DFT results

[r2SCAN] Cs2CaGeCl6 [Fm-3m]: net magnetization = 0.00 Bohr magnetons per atom
[r2SCAN] Ni2Pt3Si3 [Pbam]: net magnetization = 0.00 Bohr magnetons per atom